Calculated properties

TiCrC2 (space group P63/mmc); r2SCAN meta-GGA; density: 5.43 g/cm³; decomposition energy ΔEd (compound minus competing phases): 330 meV/atom; energy of cohesion: 6.01 eV per atom; electronic density of states at the Fermi level N(EF): 0.10 per eV per atom
Cl3CsSc (space group P63/mmc); r2SCAN+rVV10; hydrolysis reaction energy ΔE for HCl generation: -2.69 eV per H₂O
CuIrS4 (space group P21/c); r2SCAN meta-GGA; density: 6.75 g/cm³; energy of cohesion: 4.14 eV per atom; electronic density of states at the Fermi level N(EF): 0.20 per eV per atom
ZnSnF6 (space group R-3); PBE0; E_f: -2.6 eV per atom
Bi2O2Se (space group I4/mmm); r2SCAN+rVV10; density: 9.58 g/cm³; decomposition energy ΔEd (compound minus competing phases): -70 meV/atom; energy of cohesion: 3.81 eV per atom
Be2Fe5P (space group Fmmm); r2SCAN meta-GGA; magnetic moment: 1.5 μB per atom
TlGaSe2 (thallium gallium diselenide) (space group I4/mcm); r2SCAN+rVV10; E_f: -0.7 eV per atom
AlF8Rb2Sc (space group I4/mmm); r2SCAN+rVV10; magnetic moment: 0.0 μB per atom
Ba2Mg12Ru3Sn2 (space group R-3m); r2SCAN meta-GGA; E_f: -0.1 eV per atom
Cr2O11Ru2Sr4 (space group I4mm); r2SCAN meta-GGA; highest magnetic moment on any atom: 2.13 μ_B; magnetization: 0.00 T; FM stabilisation energy against the most favourable competing order: -266 meV per magnetic atom
B2Fe3Mg3O10 (space group P2/m); r2SCAN meta-GGA (remark: the magnetic order is undecided); highest magnetic moment on any atom: 3.82 μ_B; magnetization: 0.34 T; absolute spin polarisation at the Fermi level: 50 %; FM stabilisation energy against the most favourable competing order: -26 meV per magnetic atom
Al2GeMgO6 (space group R3); r2SCAN meta-GGA; density: 4.54 g/cm³